{"formula": "monoclinic CaYO2Cl(010) surface", "sg": "C2/m", "case": "film thickness 3.9 Å", "xc": "LDA", "conduction band minimum below the vacuum level [eV]": 2.5}
{"formula": "monoclinic ordered Mg0.25Zn0.75Se0.25Te0.75(010) surface", "sg": "Cm", "case": "film thickness 4.3 Å", "xc": "HISS", "conduction band minimum below the vacuum level [eV]": 2.7}
{"formula": "epsilon-indium sulphide(10-10) surface", "case": "film thickness 5.7 Å", "xc": "PBEsol", "conduction band minimum below the vacuum level [eV]": 4.6}
{"formula": "SrCaSn", "case": "(110) thin film, thickness: approx. 11 Å", "xc": "HSE06", "conduction band minimum below the vacuum level [eV]": 2.6}
{"formula": "orthorhombic In3P2Sb(110) surface", "sg": "Cmc21", "case": "film thickness 8.4 Å", "xc": "r2SCAN", "conduction band minimum below the vacuum level [eV]": 3.8}
{"formula": "TiS2I2", "case": "sheet", "xc": "TASK", "conduction band minimum below the vacuum level [eV]": 4.8}
{"formula": "ZrW2O8", "case": "As substituting for O (1-fold site) in a sheet, 1 in 24", "xc": "r²SCAN+rVV10", "remark": "doubtful", "conduction band minimum below the vacuum level [eV]": 6.1}
{"formula": "orthorhombic Cd2OSe(110) surface", "sg": "Cmc21", "case": "film thickness 7.2 Å", "xc": "PBEsol", "remark": "doubtful: the cells may differ in a second way, such as a distortion that only some of them made, so their differences needn't come from the stated change", "conduction band minimum below the vacuum level [eV]": 4.6}
{"formula": "trigonal NaNiO6I(11-20) surface", "sg": "P312", "case": "film thickness 7.4 Å", "xc": "HISS", "conduction band minimum below the vacuum level [eV]": 6.0}
{"formula": "trigonal RaPbTeO6(11-20) surface", "sg": "P312", "case": "film thickness 8.3 Å", "xc": "HSE12s", "conduction band minimum below the vacuum level [eV]": 4.9}
{"formula": "monoclinic ordered Zr0.5Ti0.5I2", "sg": "Cm", "case": "2D sheet, 3 monolayers", "xc": "LDA", "remark": "doubtful", "conduction band minimum below the vacuum level [eV]": 4.1}
{"formula": "monoclinic Cs5H4Br(010) surface", "sg": "C2/m", "case": "film thickness 9.1 Å", "xc": "BEEF-vdW", "conduction band minimum below the vacuum level [eV]": 1.6}